formula & case & theory & remark & gain of s electrons in the atom's sphere (relative to the same atom without the defect) \\
\hline
amorphous In-Zn oxide (In:Zn = 1:3) & Zn atom (with a share of the trapped electrons; neighbours O at 2.06 and 2.08 Å; H at 1.60 Å; nearest metal Zn at 2.61 Å; 1.48 Å from the defect) at an O vacancy with one H 2.5 Å away (charge -1; as H on metal; the missing O was bonded to 1 In and 3 Zn; the metals nearest to the vacant site are Zn at 1.5 Å, Zn at 1.7 Å, In at 2.1 Å, Zn at 2.1 Å and Zn at 3.1 Å) & r2SCAN & a learned potential made the glass; it may ionize in a larger cell; metals trap two of the electrons, and in HSE06 such forms are almost never as stable as charge +1 & 0.12 \\
In-Ga-Zn oxide (amorphous, 1:1:4 metal atomic ratio) & In atom (with a share of the trapped electrons; neighbours O at 2.08 and 2.13 Å; nearest metal Zn at 2.86 Å; 3.28 Å from the defect) at interstitial H (charge -1; as a hydroxyl; nearest metals Ga at 2.5 Å, Zn at 2.6 Å, Zn at 2.6 Å, Zn at 2.9 Å and Ga at 2.9 Å) & r2SCAN & a learned potential made the glass; it may ionize in a larger cell; metals trap two of the electrons, and in HSE06 such forms are almost never as stable as charge +1 & 0.28 \\